rev-vdW-DF2 run on interstitial C in the Rh(110) subsurface, C in its lowest-energy position at 2.15–4.3 Å depth, 1.6 atoms nm⁻² finished: vibrational frequency of C in the fixed host (lowest of three modes) = 572 cm⁻¹, vibrational frequency of C in the fixed host (middle of three modes) = 580 cm⁻¹, vibrational frequency of C in the fixed host (highest of three modes) = 581 cm⁻¹